First-principles data

Crystal  Space group  Functional  Formation energy [eV/atom]
V2PtC  R-3m  r2SCAN  -0.63
IrPt₂Ag  R3̄m  r2SCAN  0.05
Mg₂Ag₃  C2/m  r2SCAN  -0.16
InIBr  C2  r²SCAN+rVV10  -0.72
K₂PtTe₂  Immm  r²SCAN+rVV10  -0.91
MgPdZn₂  I4/mmm  r2SCAN  -0.44
FrHgAmSe₃  Cmcm  r²SCAN+rVV10  -1.28
Cs2K3NaBr6  C2/m  r²SCAN+rVV10  -1.92
BaMgAu2Sn  I-4m2  r2SCAN  -0.67
ScMoCr₄  F4̄3m  r2SCAN  0.25
C₁₀H₂₄Br₂GeP₂  C2/c  r²SCAN+rVV10  -0.22
Ca₂Ni₅Zn₁₂  R3̄m  r2SCAN  -0.25
Rb₃MoF₆  P2₁/c  r²SCAN+U  -2.98
ordered PtIn₀.₅Al₀.₅  Pmmm  r2SCAN  -0.77
Ca₆Ni₂Au  Immm  r2SCAN  -0.20
CsGdMnO3  Cmcm  r²SCAN+U  -2.52
Li₂UHf₂S₆  C2/m  r2SCAN  -1.73
Fe₅Rh₂Pt  I4/mmm  r2SCAN  -0.20
Sc₃AsPO  P2₁/m  r2SCAN  -2.08
La₃Pd₂ZnIn₃  P6̄2m  r2SCAN  -0.79
Ba5Cu2Ga  I4/mcm  r2SCAN  -0.09
SrPt₃In₃  P6₃/m  r2SCAN  -0.67
ZnIn  P6₃/mmc  r2SCAN  0.01
TaNb₂Ru₅  Pbam  r2SCAN  -0.33
Y₂NbPt₄Ge₃  P4̄m2  r2SCAN  -0.93
CaCu₂O₄  Pbcm  r2SCAN  -1.48
C₁₄H₁₈MgO₆  P2₁/c  r²SCAN+rVV10  -0.47
CaSnS3  R-3  r2SCAN  -1.21
NaFeO3  R-3  r²SCAN+U  -1.36
Fr₃TlAs₂  Ibam  r²SCAN+rVV10  -0.43
Li2Ca5F12  C2/m  r2SCAN  -3.95
La₂MnRu₂  Immm  r2SCAN  -0.19